CrIr2Rh (space group I4/mmm), neutral Cr vacancy, 32-atom cell by PBEsol -> N(E) within ~0.4 eV of EF 1.052 states/eV per atom, spin polarisation near the Fermi level 11.27 %, total spin magnetic moment of the cell 5.983 μ_B, largest local magnetic moment (spin contribution) 1.190 μ_B
Pd13In3 (space group Amm2), Cd substituting for In (next to 1 In and 11 Pd), 1 in 6 by r2SCAN -> N(E) within ~0.4 eV of EF 0.784 states/eV per atom